We ran PBEsol ΔSCF on r2SCAN+rVV10 geometries on a surface Mo atom (bonded to O and 10 Mo, and to O of the adsorbate; 1.1 Å below the adsorbate-free surface's top heavy atom) beside intact adsorbed SiMe3(OMe) on half-monolayer (2×1) phase of O in triply coordinated sites on Mo(110) (surface coverage 0.89 nm⁻²) (remark: its lab check passed, but had no case like this; at best metastable, as a reacted form is lower) and found that its Mo 3d5/2 binding energy (referenced to the Fermi level, calibrated to one measured line) is 228.15 eV and its EB(Mo 3d5/2) − EB(substrate Mo 3d5/2) is 0.25 eV.
When calcium- and zirconium-codoped wurtzite AlN, with 8.33% and 8.33% of cation sites occupied, respectively (single-domain (0001) epitaxial film, +3% biaxial strain, alloy modeled by one Al40Ca4Zr4N48 SQS) is calculated with DFT-LDA (remark: the same calculation in r2SCAN+rVV10 missed its lab check), the d33,f (clamped film, out-of-plane) is 14.22 pm/V.
We ran DD-r2SCAN on Pt substituting for Si in zinc-blende Si0.5Ge0.5 [F-43m] (ordered alloy, ground-state structure in each charge state) (remark: not checked against measurements) and found that its minimum principal component of the elastic dipole tensor, charge state +1, Fermi level at the valence band maximum (positive for expansion) is -2.3 eV, its intermediate principal component of the defect elastic dipole in charge state +1, Fermi energy at the valence-band maximum, positive for a defect that expands the host is -1.5 eV and its elastic dipole tensor, max. principal value (q = +1, EF at VBM, > 0 for expansion) is 6.3 eV.
When the step along [001] on the (110) surface of RuAl [Pm-3m] (unreconstructed, one layer high, from the vicinal (320) surface with terraces 10.5 Å wide, second lowest-energy edge termination in PBEsol at midway chemical potentials, whose least coordinated atom is Ru with 8 neighbours, with 0.5 fewer Al atoms per period than the crystal and its terraces would have, mean over the Al atoms with 10 neighbours within 3.09 Å) is calculated with GGA-PBEsol, the outward displacement from the bulk position normal to the vicinal surface is -0.03 Å and the average bond length change relative to bulk is 0.3 %.
We ran HSE06 hybrid DFT on Sc substituting for Hf in monoclinic HfO2 (charge 0, spin 1/2, about C1 symmetry, nucleus: Sc with 7 O at 2.05 to 2.33 Å, part of the defect, 2.19 Å from the atom with the most spin) (remark: transition-metal guests' couplings missed their lab check; a lower, rearranged state exists) and found that its ⁴⁵Sc principal hyperfine coupling constant (smallest in magnitude) is -11.4 MHz, its scandium-45 principal hyperfine parameter of second-largest magnitude is -11.8 MHz, its eigenvalue of the hyperfine matrix A(⁴⁵Sc) with the largest absolute value is -12.5 MHz and its ⁴⁵Sc hyperfine A_iso (core-polarization term) is 1.34 MHz.
We ran HISS on vacant O site near the junction of GeO2 with the (001) surface of Ge (d = 4.9 Å from interface 2 into a-GeO2, local coordination 2 × Ge) (remark: one site in one model; a metastable level in HSE06; the same calculation in HSE06 missed its lab check) and found that its Fermi energy relative to the Ge VBM at which charge states -1 and -2 are equally stable is 0.38 eV.
We ran LAK on r2SCAN geometries on an In atom (bonded to 4 O; 3.27 Å from the defect) at interstitial H (charge +1; as a hydroxyl; nearest metals Zn at 2.4 Å, Zn at 2.6 Å, In at 2.7 Å, In at 2.9 Å and Zn at 3.0 Å) in In-Ga-Zn oxide (amorphous, 5:1:6 metal atomic ratio) (remark: such values missed their lab check, which had only other elements; a learned potential made the glass) and found that its ¹¹⁵In quadrupolar coupling constant C_Q is -166 MHz.
We ran r2SCAN meta-GGA on As on Al's site in InAl7N8 [Cm] (an ordered alloy, on the 2a site with 4 N neighbours at a mean 1.91 Å) and found that its nearest-neighbour distance dNN of As (neighbour: N), charge 0 is 1.94 Å, its As displacement from the ideal lattice site, charge state 0 is 0.11 Å, its nearest-neighbour distance dNN of As (neighbour: N), charge -1 is 1.99 Å, its As displacement from the ideal lattice site, charge state -1 is 0.43 Å, its nearest-neighbour distance dNN of As (neighbour: N), charge -2 is 2.01 Å and its As displacement from the ideal lattice site, charge state -2 is 0.56 Å.
When gaseous BCl2BCl is calculated with ωB97M-V//ωB97X-D3(BJ) (remark: not checked against measurements; a ground state's spin is unsure), the AEA is 1.49 eV.
We ran r2SCAN-D4//ωB97X-D3(BJ) on gaseous Ru(CO) (name: carbonylruthenium) (remark: not checked against measurements) and found that its ionization energy without geometry relaxation is 7.87 eV, its adiabatic IE is 7.80 eV, its vertical EA is 1.11 eV, its AEA is 1.20 eV and its VDE of the anion is 1.22 eV.
We ran r2SCAN+rVV10 on one HF molecule in a-C:H (36 at.% H, C96H54) (at the minimum-energy site of one simulation cell, centre 2.38 Å from the closest atom of the guest-free glass, closest contact H···C = 2.12 Å) (remark: not checked against measurements; the glass is a bond-switching model) and found that its insertion energy (from the gas phase, negative when bound) is -0.60 eV and its E_sol(with ZPE) − E_sol(without ZPE) is 0.05 eV.
When an O atom (bonded to C; O-C 1.14 Å) of intact adsorbed CoCp(CO)2 on uncovered (111) face of CoSi2 with a terminal silicon–cobalt–silicon trilayer (surface coverage 0.91 nm⁻²) is calculated with PBEsol ΔSCF on r2SCAN+rVV10 geometries (remark: not checked against measurements; partly dissociated, with a bond stretched by over 18%), the core-level O 1s binding-energy shift (relative to O bonded to C in gaseous CoCp(CO)2, after adding the adsorbate-free surface's work function) is -0.91 eV.
We ran B3LYP-D4/C-PCM with no outer waters on aqueous-phase [AsCl2(OH)2]− (singlet seesaw complex) and found that its d(O–H) of the most positively charged hydrogen is 0.975 Å, its zero-point energy is 74.1 kJ/mol and its co-ordination number of the arsenic centre is 4.
When gaseous AlHCl (name: chlorohydridoaluminium) is calculated with ωB97M-V//ωB97X-D3(BJ), the Al(3p) character of the hole left by vertical ionisation is 34 %, the Al(3s) character of the hole left by vertical ionisation is 34 %, the H(1s) character of the hole left by vertical ionisation is 14 %, the Cl(3p) character of the hole left by vertical ionisation is 11 %, the ionized-orbital character not attributable to occupied free-atom shells (vertical ionization) is 7 % and the hole-orbital RMS radius (vertical ionisation) is 1.8 Å.
When SiF2I* → SiFI* + F* on the Si-terminated (10-11) surface of hexagonal MoSi2 is calculated with RPBE//rev-vdW-DF2, the Ea from the adsorbed reactant is 0.28 eV.
When an In atom (with a share of the trapped electrons; neighbours O at 2.08, 2.15, 2.25 and 2.36 Å; nearest metal In at 2.91 Å; 1.89 Å from the defect) at an O vacancy (charge 0; the missing O was bonded to 2 In, 1 Ga and 1 Zn; nearest metals In at 1.8 Å, In at 1.9 Å, Ga at 2.2 Å, Zn at 2.5 Å and Ga at 3.6 Å) in amorphous In-Ga-Zn oxide (In:Ga:Zn = 1:3:2) is calculated with r2SCAN meta-GGA (remark: such values missed their lab check, which had only other elements; a learned potential made the glass), the ¹¹⁵In quadrupolar coupling constant C_Q is -233 MHz and the quadrupolar asymmetry parameter ηQ is 0.64.